DFT results

gaseous PMe2(NEtMe)⁺, doublet, cation of: (ethylmethylamino)dimethylphosphine by ωB97X-D3(BJ) -> P(center)–C(ligand) distance 1.801 Å, R_P–N 1.646 Å, C-P-C bond angle 109 deg, smallest angle subtended at phosphorus by its carbon and nitrogen neighbours 109 deg, largest ∠C–P–N 110 deg